Simulation summary

PdLa2Si3 [Fmmm], Va_Pd^{0}, 24-atom cell, from the pure elements; HSE (remark: doubtful: it includes the strain energy of another functional's geometry); formation energy E_f 2.65 eV
Cu2AgInCo [Cmcm]; MACE-MPA-0 (machine-learned potential); highest Gamma-point phonon wavenumber of the calculated cell 209.5 1/cm
YScTe [P4/nmm], (100) surface, 12.6 Å film; r2SCAN+SOC; workfunction 3.33 eV
SnPdBa [P2_13], (001) slab, 10.6 Å film; HSE; density of states N(E) averaged over approximately EF ± 0.2 eV 0.429 states/eV per atom
Mo2TaS3Se3 [Cm], nanosheet, 1 layer; r2SCAN+D3(BJ); theoretical bandgap 0.00 eV
ZnSrSb2 [P4/nmm], Va_Sb^{0} (8-fold site), 32-atom cell; HSE; density of states N(E) averaged over approximately EF ± 0.4 eV 0.167 states/eV per atom
Sn3Au2 [R-3c], Pt_Au, 1 in 12; OFR2 (remark: doubtful: it includes the strain energy of another functional's geometry); substitution energy -0.87 eV
Sr5Se4Te [I4/m], (001) slab, 6.3 Å film; r2SCAN+D3(BJ); EA 1.96 eV
FePt8 [I4/mmm]; r²SCAN; lattice parameter along the a axis 8.324 angstrom; c lattice constant 3.901 angstrom; calculated density 19.86 g/cm3; average distance from each atom to its closest neighbor 2.721 angstrom; separation of the closest pair of atoms 2.702 angstrom
SrCaMnO4 [I4mm], neutral Mn-on-Sr antisite, 28-atom cell; GGA-PBEsol; cell spin magnetic moment 5 μB; maximum spin magnetic moment on a single atom 3.986 μB
rock-salt GaN [Fm-3m], Co substituting for Ga, 25% Co; r²SCAN (remark: doubtful: the moment doesn't fit the electron count, so bands are partly filled on this k-mesh); cell spin magnetic moment 0.877 μB; maximum spin magnetic moment on a single atom 1.023 μB
OsHfP [P31m], Os_Hf^{0}, 27-atom cell, from the pure elements; MS-B86bl (remark: doubtful: it includes the strain energy of another functional's geometry); formation energy E_f 3.31 eV
MoO2Cl2 [Cc], Mo_i^{0}, 30-atom cell, from the pure elements; HSE (remark: doubtful: it includes the strain energy of another functional's geometry); formation energy E_f -0.13 eV
Y4S3O4 [Amm2]; DD-r2SCANH; theoretical max. energy gap near EF 3.575 eV; theoretical HOMO-LUMO energy gap ΔEHL 3.575 eV
Bi2AlIn [I-42d], (110) slab, 4.6 Å film; vdW-DF3-opt1; EA 3.88 eV
Au5Ag2Al [Pbam], (100) surface, 11.2 Å film; r²SCAN (remark: doubtful); density of states N(E) averaged over approximately EF ± 0.2 eV 0.255 states/eV per atom
Al2MgGeN4 [I-42m], (100) slab, 4.5 Å film; r²SCAN; theoretical bandgap 0.00 eV
SnY4SiS2 [I-4m2]; r²SCAN; polycrystalline shear wave velocity 3.185 km s⁻¹; elastic Debye temperature θD 360.8 K
In3Rh2Ir, (010)-cut slab, about 13 Å thick ({110} on the underlying cubic axes), with Ga for the outermost In; SG4; theoretical bandgap 0.00 eV
La2Ti2O7 [C2/m], neutral O vacancy (site 1 of 3), 33-atom cell, from the pure elements; r2SCAN+rVV10; formation energy E_f 6.27 eV
Zn4Ag4Au [I4/mmm]; SevenNet-0 (machine-learned potential); polycrystalline shear modulus in the Voigt-Reuss-Hill approximation 7.72 GPa; Young's modulus (Voigt–Reuss–Hill average) 22.52 GPa; C11 105.0 GPa; C12 86.47 GPa; C13 84.33 GPa; C33 90.19 GPa
AgBi2S3F [P21/m], (010) surface, 7.9 Å film; r²SCAN; EA 3.99 eV
GaAgOS [P2_1/c], (001) slab, 14.6 Å film; HISS; theoretical Eg (direct) 3.139 eV
HgScRbBr6 [P312], Va_Br^{0}, 27-atom cell; HSE12s; theoretical max. energy gap near EF 1.831 eV; theoretical HOMO-LUMO energy gap ΔEHL 0.835 eV; cell spin magnetic moment 1 μB; maximum spin magnetic moment on a single atom 0.416 μB
MnNi2 [I41/amd]; GGA-PBEsol; density of states N(E) averaged over approximately EF ± 0.4 eV 0.988 states/eV per atom; spin polarization around the Fermi energy 30.42 %; polycrystalline shear modulus in the Voigt-Reuss-Hill approximation 94.76 GPa; Young's modulus (Voigt–Reuss–Hill average) 244.2 GPa; C11 265.5 GPa; C12 168.6 GPa
Mo3MnGa2C2 [P3m1]; HSE; net magnetization 0.31 μB/atom
ZnAu2Hf [Fm-3m]; HSE; density of states N(E) averaged over approximately EF ± 0.2 eV 0.334 states/eV per atom; mean Fermi velocity ⟨vF⟩ 8.517 10⁵ m/s
antifluorite Mg2Ge [Fm-3m], (111) slab, 11.0 Å film; PBEsol+D3(BJ); ionization energy 3.33 eV
CrRhNi2 [P4/mmm], V substituting for Cr, 1 in 8; GGA-PBEsol; density of states N(E) averaged over approximately EF ± 0.4 eV 1.202 states/eV per atom; spin polarization around the Fermi energy 47.65 %; cell spin magnetic moment 10.41 μB; maximum spin magnetic moment on a single atom 1.869 μB
Zn2Cd3S5 [Cm]; r²SCAN; theoretical max. energy gap near EF 1.706 eV; theoretical HOMO-LUMO energy gap ΔEHL 1.706 eV
MoPt3Cu2 [P4/mmm]; PET-MAD-S 1.6 (machine-learned potential); heat of formation -0.27 eV/atom
VNbTi2O8 [Imm2]; HSE; net magnetization 0.17 μB/atom